LDA on r2SCAN+rVV10 geometries gives a free-standing (001) film of 6 cation layers cut from monoclinic (P21/c) ZrO2 (2×1 cell, bare, doped with 2 In for Zr and 1 O vacancy per 54 Å² cell, dopants in the outermost cation layer) (remark: not checked against measurements) an E_sol per In (bixbyite In2O3 → monoclinic ZrO2) of 0.069 eV per In and a change in E_vac(dopant side) − E_vac(far side) due to doping of -0.48 eV.